Within r²SCAN+rVV10, polar orthorhombic (Pca21) ZrO2 with Sc on 6.25% of the cation sites and compensating vacancies on 1.56% of the O sites ((111) film at +2% biaxial strain, one quasi-random Zr30Sc2O63 cell) is found to have a mean Born effective charge of Sc of 3.95 e, a mean Born effective charge of Zr of 5.34 e and a mean Born effective charge of O of -2.67 e. polar Pca2₁ Hf0.5Zr0.5O2 containing Sc on 12.5% of cation sites together with compensating O-site vacancies on 3.12% of O sites ((001) film, biaxial strain ε = -2%, one quasi-random cation arrangement in a Hf14Zr14Sc4O62 cell) was studied in r²SCAN+rVV10 (remark: the polar phase is strongly distorted), where its mean Born effective charge of Sc equals 3.93 e, its mean Born effective charge of Hf equals 5.19 e, its mean Born effective charge of Zr equals 5.32 e and its mean Born effective charge of O equals -2.63 e. Sc-doped, O-deficient tetragonal Hf0.5Zr0.5O2 (P42/nmc) with Sc on 6.25% of cation sites and compensating vacancies on 1.56% of O sites (Hf15Zr15Sc2O63 SQS supercell, one configuration, matched to the polar phase's (001) plane at -1% biaxial strain, own lowest-energy orientation) was studied in r²SCAN+rVV10, where its mean Born effective charge of Sc equals 3.97 e, its mean Born effective charge of Hf equals 5.28 e, its mean Born effective charge of Zr equals 5.39 e and its mean Born effective charge of O equals -2.67 e. tetragonal (P42/nmc) ZrO2 with Sc on 12.5% of the cation sites and compensating vacancies on 3.12% of the O sites (stress-free, one quasi-random Zr28Sc4O62 cell) was studied in r²SCAN+rVV10, where its mean Born effective charge of Sc equals 3.96 e, its mean Born effective charge of Zr equals 5.40 e and its mean Born effective charge of O equals -2.70 e. Within r²SCAN+rVV10, the P21/c monoclinic phase of ZrO2 with Sc dopants on 12.5% of cation sites and Ta co-dopants on 12.5% (σ = 0, single SQS configuration, Zr24Sc4Ta4O64) is found to have a mean Born effective charge of Sc of 4.00 e, a mean Born effective charge of Zr of 5.31 e, a mean Born effective charge of Ta of 6.31 e and a mean Born effective charge of O of -2.64 e. Sc-doped, O-deficient tetragonal Hf0.25Zr0.75O2 (P42/nmc) with Sc on 6.25% of cation sites and compensating vacancies on 1.56% of O sites (σ = 0, single SQS configuration, Zr23Hf7Sc2O63) was studied in r²SCAN+rVV10, where its mean Born effective charge of Sc equals 3.96 e, its mean Born effective charge of Zr equals 5.41 e, its mean Born effective charge of Hf equals 5.30 e and its mean Born effective charge of O equals -2.69 e. tetragonal P42/nmc HfO2 co-doped with Sc on 6.25% of cation sites and F on 3.12% of anion sites (σ = 0, single SQS configuration, Hf30Sc2O62F2) was studied in r²SCAN+rVV10, where its mean Born effective charge of Sc equals 3.92 e, its mean Born effective charge of Hf equals 5.23 e, its mean Born effective charge of O equals -2.61 e and its mean Born effective charge of F equals -1.57 e. tetragonal P42/nmc HfO2 co-doped with Sc on 3.12% of cation sites and H on 1.56% of anion sites (σ = 0, single SQS configuration, Hf31ScO63H) was studied in r²SCAN+rVV10, where its mean Born effective charge of Sc equals 3.92 e, its mean Born effective charge of Hf equals 5.27 e, its mean Born effective charge of O equals -2.64 e and its mean Born effective charge of H equals -0.96 e.